At the rev-vdW-DF2 with HSE06 band edges level, a tantalum interstitial (Ta_{i}) in zinc blende gallium(III) arsenide [F-43m] (atoms exchanged with reservoirs of the pure elements) (remark: a lower state may be missing; not checked against measurements) shows a formation energy with Fermi level in mid gap of 4.06 eV and a most stable charge with Fermi level in mid gap of 2 e.

At the rev-vdW-DF2 with HSE06 band edges level, a boron interstitial (B_{i}) in polar orthorhombic hafnia [Pca21] (atoms exchanged with reservoirs of the pure elements) (remark: a lower state may be missing; not checked against measurements) shows a formation energy with Fermi level in mid gap of 1.46 eV and a most stable charge with Fermi level in mid gap of 3 e.